DFT results

| formula | method | remark | surface exchange rate per path for the adatom at 25 °C [s⁻¹] | surface exchange rate per path for the adatom at 100 °C [s⁻¹] | surface exchange rate per path for the adatom at 250 °C [s⁻¹] |
|---|---|---|---|---|---|
| Hf adatom on Al(100) | transition-state theory on RPBE with r²SCAN+rVV10's prefactor | the same calculation in r2SCAN+rVV10 missed its lab check on barriers; the prefactor is assumed, and may be tenfold off | 8.6e+09 | 2.7e+10 | 9.9e+10 |